Computed values

When Be6Sc2LiP6 [P-31m, trigonal] is calculated with r2SCAN, the phonon-limited resistivity at 300 K along the best direction in r2SCAN is 18.60 μΩ cm, the ratio of the highest to the lowest resistivity by direction in r2SCAN is 11.63, the phonon-limited resistivity at 77 K by Ziman's formula in r2SCAN is 2.07 μΩ cm, the rise of the phonon-limited resistivity with temperature at 300 K is 0.435 % per K, the Drude lifetime of the electrons at 300 K in r2SCAN is 25.3 fs and the plasma energy in r2SCAN is 2.69 eV. When CuLuSi [P-6m2, hexagonal] is calculated with r2SCAN, the phonon-limited resistivity at 300 K along the best direction in r2SCAN is 24.56 μΩ cm, the ratio of the highest to the lowest resistivity by direction in r2SCAN is 1.34, the phonon-limited resistivity at 77 K by Ziman's formula in r2SCAN is 5.53 μΩ cm, the rise of the phonon-limited resistivity with temperature at 300 K in r2SCAN is 0.36 % per K, the Drude lifetime of the electrons at 300 K in r2SCAN is 5.5 fs and the plasma energy in r2SCAN is 5.51 eV. We ran r2SCAN on Ni2MgLa2 [P4/mbm, tetragonal] and found that its phonon-limited resistivity at 300 K along the best direction in r2SCAN is 58.12 μΩ cm. We ran r2SCAN on PdCuBe3Al [R3m] and found that its phonon-limited resistivity at 300 K along the best direction in r2SCAN is 16.01 μΩ cm, its ratio of the highest to the lowest resistivity by direction in r2SCAN is 1.02, its phonon-limited resistivity at 77 K by Ziman's formula in r2SCAN is 1.59 μΩ cm, its rise of the phonon-limited resistivity with temperature at 300 K is 0.439 % per K, its Drude lifetime of the electrons at 300 K in r2SCAN is 31.0 fs and its plasma energy in r2SCAN is 3.12 eV. We ran r2SCAN on Hg2MgY [Fm-3m, cubic] and found that its phonon-limited resistivity at 300 K along the best direction in r2SCAN is 10.56 μΩ cm, its ratio of the highest to the lowest resistivity by direction in r2SCAN is 1, its phonon-limited resistivity at 77 K by Ziman's formula in r2SCAN is 2.21 μΩ cm, its rise of the phonon-limited resistivity with temperature at 300 K in r2SCAN is 0.35 % per K, its Drude lifetime of the electrons at 300 K in r2SCAN is 13.4 fs and its plasma energy in r2SCAN is 5.89 eV. We ran r2SCAN on Be2Mg2La3Si4 [Pmmm, orthorhombic] and found that its phonon-limited resistivity at 300 K along the best direction in r2SCAN is 41.32 μΩ cm, its ratio of the highest to the lowest resistivity by direction in r2SCAN is 1.61, its phonon-limited resistivity at 77 K by Ziman's formula in r2SCAN is 5.38 μΩ cm, its rise of the phonon-limited resistivity with temperature at 300 K is 0.40 % per K, its Drude lifetime of the electrons at 300 K in r2SCAN is 10.7 fs and its plasma energy in r2SCAN is 2.96 eV. We ran r2SCAN on In4IrCa [Pmma, orthorhombic] and found that its phonon-limited resistivity at 300 K along the best direction in r2SCAN is 13.56 μΩ cm. We ran r2SCAN on AlNi [P213, cubic] and found that its phonon-limited resistivity at 300 K along the best direction in r2SCAN is 22.42 μΩ cm, its ratio of the highest to the lowest resistivity by direction in r2SCAN is 1, its phonon-limited resistivity at 77 K by Ziman's formula is 2.56 μΩ cm, its rise of the phonon-limited resistivity with temperature at 300 K in r2SCAN is 0.391 % per K, its Drude lifetime of the electrons at 300 K in r2SCAN is 28.2 fs and its plasma energy in r2SCAN is 2.78 eV. When CaW2Al4 [I4/mmm] is calculated with r2SCAN, the phonon-limited resistivity at 300 K along the best direction in r2SCAN is 16.90 μΩ cm. When Sr2N [P-3m1, trigonal] is calculated with r2SCAN, the phonon-limited resistivity at 300 K along the best direction in r2SCAN is 5.24 μΩ cm, the ratio of the highest to the lowest resistivity by direction in r2SCAN is 16.35, the phonon-limited resistivity at 77 K by Ziman's formula in r2SCAN is 1.02 μΩ cm, the rise of the phonon-limited resistivity with temperature at 300 K in r2SCAN is 0.39 % per K, the Drude lifetime of the electrons at 300 K in r2SCAN is 91.2 fs and the plasma energy in r2SCAN is 2.65 eV. We ran r2SCAN on D022 Al3Ta and found that its phonon-limited resistivity at 300 K along the best direction in r2SCAN is 23.06 μΩ cm, its ratio of the highest to the lowest resistivity by direction in r2SCAN is 1.05, its phonon-limited resistivity at 77 K by Ziman's formula in r2SCAN is 1.92 μΩ cm, its rise of the phonon-limited resistivity with temperature at 300 K in r2SCAN is 0.42 % per K, its Drude lifetime of the electrons at 300 K in r2SCAN is 55.9 fs and its plasma energy in r2SCAN is 1.93 eV. We ran r2SCAN on Ru2SrP2 [I4/mmm, tetragonal] and found that its phonon-limited resistivity at 300 K along the best direction in r2SCAN is 22.21 μΩ cm, its ratio of the highest to the lowest resistivity by direction in r2SCAN is 1.13, its phonon-limited resistivity at 77 K by Ziman's formula in r2SCAN is 3.45 μΩ cm, its rise of the phonon-limited resistivity with temperature at 300 K in r2SCAN is 0.38 % per K, its Drude lifetime of the electrons at 300 K in r2SCAN is 14.7 fs and its plasma energy in r2SCAN is 3.80 eV. We ran r2SCAN on Be4Pd3Rh [Im-3m, cubic] and found that its phonon-limited resistivity at 300 K along the best direction in r2SCAN is 4.45 μΩ cm, its ratio of the highest to the lowest resistivity by direction in r2SCAN is 1, its phonon-limited resistivity at 77 K by Ziman's formula in r2SCAN is 0.42 μΩ cm, its rise of the phonon-limited resistivity with temperature at 300 K in r2SCAN is 0.43 % per K, its Drude lifetime of the electrons at 300 K in r2SCAN is 30.0 fs and its plasma energy in r2SCAN is 6.06 eV. We ran r2SCAN on BaSrPt2C6 [P6mm] and found that its phonon-limited resistivity at 300 K along the best direction in r2SCAN is 4.54 μΩ cm, its ratio of the highest to the lowest resistivity by direction in r2SCAN is 31.29, its phonon-limited resistivity at 77 K by Ziman's formula in r2SCAN is 0.95 μΩ cm, its rise of the phonon-limited resistivity with temperature at 300 K in r2SCAN is 0.537 % per K, its Drude lifetime of the electrons at 300 K in r2SCAN is 41.3 fs and its plasma energy in r2SCAN is 4.20 eV. We ran r2SCAN on MgCu2Si2 [I4/mmm] and found that its phonon-limited resistivity at 300 K along the best direction in r2SCAN is 9.39 μΩ cm, its ratio of the highest to the lowest resistivity by direction in r2SCAN is 1.09, its phonon-limited resistivity at 77 K by Ziman's formula in r2SCAN is 1.48 μΩ cm, its rise of the phonon-limited resistivity with temperature at 300 K in r2SCAN is 0.38 % per K, its Drude lifetime of the electrons at 300 K in r2SCAN is 11.8 fs and its plasma energy in r2SCAN is 6.46 eV. We ran r2SCAN on BiTlPd2Rb2 [Pm, monoclinic] and found that its phonon-limited resistivity at 300 K along the best direction in r2SCAN is 38.85 μΩ cm, its ratio of the highest to the lowest resistivity by direction in r2SCAN is 18.53, its phonon-limited resistivity at 77 K by Ziman's formula in r2SCAN is 18.21 μΩ cm, its rise of the phonon-limited resistivity with temperature at 300 K in r2SCAN is 0.338 % per K, its Drude lifetime of the electrons at 300 K in r2SCAN is 14.7 fs and its plasma energy in r2SCAN is 2.07 eV. We ran r2SCAN on Hg3Pd5 [Cmmm, orthorhombic] and found that its phonon-limited resistivity at 300 K along the best direction in r2SCAN is 4.05 μΩ cm, its ratio of the highest to the lowest resistivity by direction in r2SCAN is 1.3, its phonon-limited resistivity at 77 K by Ziman's formula is 0.93 μΩ cm, its rise of the phonon-limited resistivity with temperature at 300 K in r2SCAN is 0.346 % per K, its Drude lifetime of the electrons at 300 K in r2SCAN is 36.2 fs and its plasma energy in r2SCAN is 5.40 eV. We ran r2SCAN on GaAc3Br3 [Pm-3m, cubic] and found that its phonon-limited resistivity at 300 K along the best direction in r2SCAN is 42.63 μΩ cm. When Al5Ni2Zr [I4/mmm, tetragonal] is calculated with r2SCAN, the phonon-limited resistivity at 300 K along the best direction in r2SCAN is 11.41 μΩ cm, the ratio of the highest to the lowest resistivity by direction in r2SCAN is 2.22, the phonon-limited resistivity at 77 K by Ziman's formula in r2SCAN is 1.60 μΩ cm, the rise of the phonon-limited resistivity with temperature at 300 K in r2SCAN is 0.388 % per K, the Drude lifetime of the electrons at 300 K is 19.9 fs and the plasma energy in r2SCAN is 4.20 eV. When Nb12Ge3Sb [Fm-3, cubic] is calculated with r2SCAN, the phonon-limited resistivity at 300 K along the best direction in r2SCAN is 187.04 μΩ cm, the ratio of the highest to the lowest resistivity by direction in r2SCAN is 1, the phonon-limited resistivity at 77 K by Ziman's formula in r2SCAN is 28.87 μΩ cm, the rise of the phonon-limited resistivity with temperature at 300 K in r2SCAN is 0.361 % per K, the Drude lifetime of the electrons at 300 K in r2SCAN is 2.7 fs and the plasma energy in r2SCAN is 3.09 eV. When AlTi2C MAX phase [P63/mmc, hexagonal] is calculated with r2SCAN, the phonon-limited resistivity at 300 K along the best direction in r2SCAN is 8.45 μΩ cm, the ratio of the highest to the lowest resistivity by direction in r2SCAN is 3.92, the phonon-limited resistivity at 77 K by Ziman's formula in r2SCAN is 0.66 μΩ cm, the rise of the phonon-limited resistivity with temperature at 300 K in r2SCAN is 0.45 % per K, the Drude lifetime of the electrons at 300 K in r2SCAN is 27.8 fs and the plasma energy in r2SCAN is 3.95 eV. When ZnSrSi [P-6m2, hexagonal] is calculated with r2SCAN, the phonon-limited resistivity at 300 K along the best direction in r2SCAN is 42.04 μΩ cm, the ratio of the highest to the lowest resistivity by direction in r2SCAN is 2.11, the phonon-limited resistivity at 77 K by Ziman's formula in r2SCAN is 7.24 μΩ cm, the rise of the phonon-limited resistivity with temperature at 300 K in r2SCAN is 0.37 % per K, the Drude lifetime of the electrons at 300 K in r2SCAN is 12.1 fs and the plasma energy in r2SCAN is 2.82 eV. When Pt3Ni3Zr2 [P-6m2, hexagonal] is calculated with r2SCAN, the phonon-limited resistivity at 300 K along the best direction in r2SCAN is 13.61 μΩ cm, the ratio of the highest to the lowest resistivity by direction in r2SCAN is 1.32, the phonon-limited resistivity at 77 K by Ziman's formula in r2SCAN is 2.45 μΩ cm, the rise of the phonon-limited resistivity with temperature at 300 K in r2SCAN is 0.363 % per K, the Drude lifetime of the electrons at 300 K in r2SCAN is 56.3 fs and the plasma energy in r2SCAN is 2.32 eV. When RhSr2H4 [I4/mmm, tetragonal] is calculated with r2SCAN, the phonon-limited resistivity at 300 K along the best direction in r2SCAN is 16.74 μΩ cm, the ratio of the highest to the lowest resistivity by direction in r2SCAN is 2.74, the phonon-limited resistivity at 77 K by Ziman's formula in r2SCAN is 3.03 μΩ cm, the rise of the phonon-limited resistivity with temperature at 300 K in r2SCAN is 0.451 % per K, the Drude lifetime of the electrons at 300 K in r2SCAN is 22.3 fs and the plasma energy in r2SCAN is 3.21 eV. When PbYLi [P-6m2, hexagonal] is calculated with r2SCAN, the phonon-limited resistivity at 300 K along the best direction in r2SCAN is 57.20 μΩ cm. We ran r2SCAN on Pb3Zr5Te [P63/mcm, hexagonal] and found that its phonon-limited resistivity at 300 K along the best direction in r2SCAN is 42.35 μΩ cm, its ratio of the highest to the lowest resistivity by direction in r2SCAN is 2.01, its phonon-limited resistivity at 77 K by Ziman's formula in r2SCAN is 12.57 μΩ cm, its rise of the phonon-limited resistivity with temperature at 300 K in r2SCAN is 0.348 % per K, its Drude lifetime of the electrons at 300 K in r2SCAN is 17.5 fs and its plasma energy in r2SCAN is 2.10 eV. We ran r2SCAN on SnPd2Mg [Fm-3m, cubic] and found that its phonon-limited resistivity at 300 K along the best direction in r2SCAN is 10.12 μΩ cm, its ratio of the highest to the lowest resistivity by direction in r2SCAN is 1, its phonon-limited resistivity at 77 K by Ziman's formula in r2SCAN is 2.15 μΩ cm, its rise of the phonon-limited resistivity with temperature at 300 K in r2SCAN is 0.34 % per K, its Drude lifetime of the electrons at 300 K in r2SCAN is 8.5 fs and its plasma energy in r2SCAN is 7.56 eV. When ZnNiYbSi2 [I-4m2, tetragonal] is calculated with r2SCAN, the phonon-limited resistivity at 300 K along the best direction in r2SCAN is 9.62 μΩ cm, the ratio of the highest to the lowest resistivity by direction in r2SCAN is 1.17, the phonon-limited resistivity at 77 K by Ziman's formula in r2SCAN is 1.51 μΩ cm, the rise of the phonon-limited resistivity with temperature at 300 K in r2SCAN is 0.38 % per K, the Drude lifetime of the electrons at 300 K is 26.7 fs and the plasma energy in r2SCAN is 4.15 eV. We ran r2SCAN on PbPdLi2 [F-43m, cubic] and found that its phonon-limited resistivity at 300 K along the best direction in r2SCAN is 11.64 μΩ cm, its ratio of the highest to the lowest resistivity by direction in r2SCAN is 1, its phonon-limited resistivity at 77 K by Ziman's formula in r2SCAN is 2.31 μΩ cm, its rise of the phonon-limited resistivity with temperature at 300 K in r2SCAN is 0.35 % per K, its Drude lifetime of the electrons at 300 K is 8.5 fs and its plasma energy in r2SCAN is 7.03 eV. We ran r2SCAN on SnHgYb [P63mc, hexagonal] and found that its phonon-limited resistivity at 300 K along the best direction in r2SCAN is 33.55 μΩ cm, its ratio of the highest to the lowest resistivity by direction in r2SCAN is 2.29, its phonon-limited resistivity at 77 K by Ziman's formula is 9.23 μΩ cm, its rise of the phonon-limited resistivity with temperature at 300 K in r2SCAN is 0.341 % per K, its Drude lifetime of the electrons at 300 K in r2SCAN is 24.2 fs and its plasma energy in r2SCAN is 2.21 eV. We ran r2SCAN on Y2InAl [Fm-3m] and found that its phonon-limited resistivity at 300 K along the best direction in r2SCAN is 27.02 μΩ cm, its ratio of the highest to the lowest resistivity by direction in r2SCAN is 1, its phonon-limited resistivity at 77 K by Ziman's formula in r2SCAN is 5.30 μΩ cm, its rise of the phonon-limited resistivity with temperature at 300 K in r2SCAN is 0.35 % per K, its Drude lifetime of the electrons at 300 K in r2SCAN is 12.9 fs and its plasma energy in r2SCAN is 3.75 eV. We ran r2SCAN on Nb2BS MAX phase and found that its phonon-limited resistivity at 300 K along the best direction in r2SCAN is 17.31 μΩ cm, its ratio of the highest to the lowest resistivity by direction in r2SCAN is 1.43, its phonon-limited resistivity at 77 K by Ziman's formula in r2SCAN is 2.08 μΩ cm, its rise of the phonon-limited resistivity with temperature at 300 K is 0.40 % per K, its Drude lifetime of the electrons at 300 K in r2SCAN is 10.4 fs and its plasma energy in r2SCAN is 4.95 eV.